Simulation summary

r2SCAN gives an O atom (bonded to 3 In and 1 Ga; 3.34 Å from the defect) at interstitial H (charge +1; as a hydroxyl; nearest metals Ga at 2.5 Å, Ga at 2.6 Å, Ga at 2.7 Å, In at 2.8 Å and Zn at 2.8 Å) in a-InGaZnO4 (cooling rate 270 K/ps) (remark: not checked against measurements; a learned potential made the glass; without the cell's charged background, about 0.2 eV higher per unit of positive charge; with the core hole its sign may differ) an O 1s binding energy shift in the initial-state approximation, relative to the O mean in the pristine film of 0.36 eV and an initial-state ΔBE(O 1s) vs. the same atom without the defect of 0.12 eV.